DFT results

formula & space group & system & functional & atomic volume [Å³ per atom] \\
\hline
Hf2SnGeO8 & Cm & - & PBEsol & 13.5 \\
InSn3 & Fm-3m, cubic & - & r²SCAN & 27.3 \\
MgHg2Zn2S5 & Imm2, orthorhombic & - & revTPSS & 22.7 \\
W2Mo2S3Se5 & P3m1, trigonal & -1% biaxial strain in the (0001) plane & PBE+D3(BJ) & 18.6 \\